With PBEsol, we obtain for V$_2$WNb$_2$ (R-3m, no. 166) a wavenumber of the lowest-lying optical phonon at the Brillouin zone centre (negative if imaginary) of 154.8 cm⁻¹, a ρ$_{ph}$(300 K) in the ab plane of 22.87 μΩ cm, a phonon contribution to the c-axis resistivity at 300 K of 21.35 μΩ cm, an electron-phonon interaction constant lambda of 0.822 and an electronic mean free path at T = 300 K of 3.019 nm.
With LDA+SOC, we obtain for PtPb$_2$ (Fm-3m, no. 225) an E$_{form}$ of -0.1 eV per atom.
Calculations on MgSnS$_3$ (R-3, no. 148) with HLE17 yield an orientationally averaged effective hole mass (harmonic average) of 0.986 m0.
Calculations on Hf$_4$CO$_3$ (Pm-3m, no. 221) with SevenNet-l3i5 (machine-learned potential) yield an aggregate compressional wave velocity V$_P$ of 5.520 km/s, a polycrystalline shear wave velocity of 2.215 km/s and a θ$_D$^el of 325.6 K.
With r2SCAN, we obtain for Sc$_2$ZnAl (P4/mmm, no. 123) ((110)-plane biaxial strain: +1%) a V/N of 19 A^3/atom.
With LDA, we obtain for Zn2NF (I41/amd) a calculated band gap of 0.3 eV. Experiment gives Zn2NF (phase not stated) a band gap of 2.8 eV.
With GFN1-xTB (tight binding), we obtain for Ga$_5$As$_4$Sb (Imm2, no. 44) a θ$_D$^el of 265.1 K.
With OFR2, we obtain for PdNiIn$_2$ (Fm-3m, no. 225) an electronic density of states near the Fermi level (within about 0.2 eV) of 0.389 states/eV per atom and an average band velocity magnitude at E$_F$ of 8.894 10⁵ m/s.
With PBEsol, we obtain for Na2LiInI4 (I4/mmm) a bulk modulus B of 18 GPa.
Calculations on Y$_2$Ag$_3$ (I4/mmm, no. 139) with HSE06 yield a V/N of 23 A^3/atom.
Calculations on barium disulfide (BaS$_2$) (Immm, no. 71) with PBEsol yield an E$_{form}$ of -1.4 eV per atom.
Calculations on Hf$_5$Zn (P-62m, no. 189) with rVV10 yield an electronic density of states near the Fermi level (within about 0.2 eV) of 0.799 states/eV per atom.